Calculated properties

compound, symmetry, theory, calculated band gap [eV]
mercury cadmium telluride (Hg2CdTe3), Cmc21, HSE, 0.5